Calculated properties

KAgInCl$_{6}$ (space group C2, monoclinic), (1 0 0) facet, 13.8 Å film
functional: HSE06
remark: doubtful: the gap is so narrow that the bands may be crossed or inverted
theoretical smallest direct gap: 0.084 eV

Al4Ga2AsP5 (space group P1)
functional: WC
onset of strong absorption (10 per μm): 2.744 eV
reflectance at 589 nm: 32.28 %
refractive index at 589 nm: 3.631
extinction coefficient at 589 nm: 0.004
refractive index at 193 nm: 1.175
extinction coefficient at 193 nm: 2.684

Au$_{3}$GeSb (space group P$\bar{1}$, triclinic), (1 0 0) facet, 8.5 Å film
functional: MS-PBEl
work function: 4.4 eV

B2 RhGa (space group Pm-3m), (110) surface, 4.2 Å film
functional: PBEsol+DMFT
theoretical band gap: 0.0 eV

NbNiAs (space group Pnma), (100) surface, 12.5 Å film
functional: TM
remark: doubtful: it includes the strain energy of another functional's geometry
surface energy: 2.7 J/m2

Ir$_{2}$Co (space group C2/m, monoclinic), (1 0 0) facet, 9.3 Å film
functional: LDA
work function: 5.5 eV

CaTlBr$_{3}$, Na incorporated on the Ca sublattice in a sheet, 1 in 6
functional: HSE06
remark: doubtful
ionization potential: 6.6 eV

wurtzite InN, Hf incorporated on the In sublattice, 1 in 18
functional: OFR2
remark: doubtful: it includes the strain energy of another functional's geometry
substitution energy: -3.5 eV